{"formula": "In2 Sc1 Se6 Tl3", "sg": "C2/m, monoclinic", "xc": "r²SCAN+rVV10", "ρ [g cm⁻³]": 7.13, "atomisation energy per atom [eV atom⁻¹]": 3.64}
{"formula": "Ca5V4O15", "sg": "P1", "xc": "DFT-r2SCAN", "average volume per atom [Å³/atom]": 11.8}